Compound, Symmetry, Case, Theory, Remark, Result
CdSn3Te4(110), "P4/mmm, no. 123", slab thickness = 12.4 Å, DFT (PBEsol), doubtful, N(E) within ~0.2 eV of EF 0.201 states/eV per atom
SrCaInN, Cmcm, "(001) surface, 7.4 Å film", r²SCAN+SOC, -, N(E) within ~0.2 eV of EF 0.455 states/eV per atom
MgIr2In, "Fm-3m, no. 225", -, r²SCAN-L, -, N(E) within ~0.2 eV of EF 0.284 states/eV per atom; Fermi-surface average of vF 9.122 10⁵ m/s
MgSc2O(11-20), "R3m, no. 160", slab thickness = 9.6 Å, DFT-LDA, -, N(E) within ~0.2 eV of EF 0.943 states/eV per atom
TaPt2Ni, Pmmn, -, r2SCAN meta-GGA, -, N(E) within ~0.2 eV of EF 0.487 states/eV per atom
MnNiS4, "C2/m, no. 12", "ultrathin sheet, number of layers: 1", PBEsol+SOC, -, N(E) within ~0.2 eV of EF 0.316 states/eV per atom; maximum atom-resolved spin moment 2.749 μ_B; largest single-atom μ_orb (magnitude) 0.003 μ_B
ScZnSn(001), "Pnma, no. 62", slab thickness = 12.3 Å, r2SCAN meta-GGA, -, N(E) within ~0.2 eV of EF 0.505 states/eV per atom
Ta4AuC2As, "P-6m2, no. 187", -, HISS, -, N(E) within ~0.2 eV of EF 0.222 states/eV per atom
V5Mo3(110), "P4/mmm, no. 123", slab thickness = 4.3 Å, HISS, -, N(E) within ~0.2 eV of EF 1.033 states/eV per atom
Hf2ZrTiN2, "Amm2, no. 38", -, DFT (PBEsol), -, N(E) within ~0.2 eV of EF 0.445 states/eV per atom
Pu2Ni2Sn(100), "P4/mbm, no. 127", slab thickness = 7.0 Å, DFT (PBEsol), not the ground state, N(E) within ~0.2 eV of EF 3.309 states/eV per atom; spin polarisation near the Fermi level 88.33 %; maximum atom-resolved spin moment 4.966 μ_B
TiTaNbIr(110), "F-43m, no. 216", slab thickness = 6.7 Å, HSE06 hybrid DFT, -, N(E) within ~0.2 eV of EF 0.627 states/eV per atom
TaRu2Ge, I4/mmm, "(100) surface, 6.2 Å film", DFT (PBEsol), -, N(E) within ~0.2 eV of EF 0.978 states/eV per atom
Mo4Rh5Zn, P4/mmm, "(110) surface, 3.9 Å film", r2SCAN meta-GGA, -, N(E) within ~0.2 eV of EF 0.954 states/eV per atom
BaGa, I4/mmm, -, v2-sregTM, -, N(E) within ~0.2 eV of EF 0.842 states/eV per atom
Pt4NiAg, "P4/mmm, no. 123", -, DFT-LDA, -, N(E) within ~0.2 eV of EF 1.293 states/eV per atom; spin polarisation near the Fermi level -12.99 %; maximum atom-resolved spin moment 0.634 μ_B
SrLaAgIn(110), "F-43m, no. 216", slab thickness = 8.2 Å, vdW-DF, doubtful, N(E) within ~0.2 eV of EF 0.802 states/eV per atom
Pt4GaSn(101), "P4/mmm, no. 123", slab thickness = 6.8 Å, DFT (PBEsol), doubtful, N(E) within ~0.2 eV of EF 0.465 states/eV per atom
ThAu2Si2(100), "I4/mmm, no. 139", slab thickness = 4.3 Å, r2SCAN meta-GGA, -, N(E) within ~0.2 eV of EF 0.429 states/eV per atom
MgSc4Ag, -, "(101)-oriented slab, ca. 13 Å thick", EV93, -, N(E) within ~0.2 eV of EF 1.665 states/eV per atom
Mg2LaInSi, "I4mm, no. 107", -, DFT (PBEsol), -, N(E) within ~0.2 eV of EF 0.564 states/eV per atom; arithmetic mean of the Voigt and Reuss shear moduli 30.73 GPa; VRH-averaged elastic modulus E 78.75 GPa; c11 88.54 GPa; c12 48.13 GPa; c13 46.06 GPa
Cu2AsCl(11-20), "P3m1, no. 156", slab thickness = 8.3 Å, DFT (PBEsol), doubtful, N(E) within ~0.2 eV of EF 0.465 states/eV per atom
Ca8Rh, "Fm-3m, no. 225", -, HISS, doubtful, N(E) within ~0.2 eV of EF 0.587 states/eV per atom
Hf8Si, I4/mmm, "(100) surface, 18.6 Å film", DFT (PBEsol), -, N(E) within ~0.2 eV of EF 0.949 states/eV per atom
La6CSb2, -, "(111)-oriented slab, roughly 12 angstroms thick, using the ordered phase's crystallographic axes", rev-vdW-DF2, -, N(E) within ~0.2 eV of EF 1.099 states/eV per atom
Sc3RhAl3Sn2, "P-62m, no. 189", -, r²SCAN-L, doubtful, N(E) within ~0.2 eV of EF 0.317 states/eV per atom
In2Te, "P-3m1, no. 164", -, MGGAC, -, N(E) within ~0.2 eV of EF 0.305 states/eV per atom; Fermi-surface average of vF 7.503 10⁵ m/s
Ir3Co(11-20), "R-3m, no. 166", slab thickness = 4.0 Å, BEEF-vdW, -, N(E) within ~0.2 eV of EF 1.390 states/eV per atom; spin polarisation near the Fermi level 5.28 %; maximum atom-resolved spin moment 1.834 μ_B
BaAuSn, P63/mmc, "(11-20) surface, 9.4 Å film", MS-PBEl, -, N(E) within ~0.2 eV of EF 1.087 states/eV per atom
CaYPd4Al2, "P-6m2, no. 187", -, DFT-LDA, -, N(E) within ~0.2 eV of EF 0.511 states/eV per atom
Hf4ZrC5, I4/mmm, "(110) surface, 4.6 Å film", r2SCAN meta-GGA, -, N(E) within ~0.2 eV of EF 0.114 states/eV per atom
HfZr3NbN5(010), "Imm2, no. 44", slab thickness = 6.8 Å, DFT-LDA, -, N(E) within ~0.2 eV of EF 0.386 states/eV per atom